DFT-HSE06 predicts that Ga vacancy near the pseudomorphic Al0.5Ga0.5N/GaN(0001) interface (d = 4.2 Å from interface 2 into GaN, (000-1) N-face of GaN abutting Al0.5Ga0.5N, NN: 4 N) (remark: one site in one model; the defect moves or rebonds away from this site; this method missed its lab check) has a position of the vertical +4 → +3 level above the top of the valence band of GaN of 1.23 eV, an E_rel (q: +4 → +3, after the vertical transition) of 1.06 eV, a position of the vertical +3 → +4 level above the top of the valence band of GaN of -0.72 eV, an E_rel (q: +3 → +4, after the vertical transition) of 0.89 eV and a ΔQ (+4/+3) of 2.0 amu^½ Å.